When Pb4Hg2Se4TeS (space group Cm) (on the lattice of Cd4Hg2Se4TeS) is calculated with DFT-PBEsol (remark: without LO-TO splitting), the highest optical phonon frequency at Γ is 188 1/cm. When TlBr2I (space group C2/m) is calculated with DFT (LDA), the reciprocal of the direction-averaged inverse hole effective mass is 0.973 m_0.